ZnAlF6 [R-3] | r2SCAN | unscreened plasma energy of free electrons: 0.81 eV | least unscreened plasma energy over polarisations: 0.73 eV | lowest plasmon: 1.82 eV | width of clear window above plasmon: 0.00 eV | sunlight absorbed by an opaque piece: 74 % | daylight through a 10 nm film: 92 %
YAu6In [C2/m] | r2SCAN | energy of formation: -0.43 eV per atom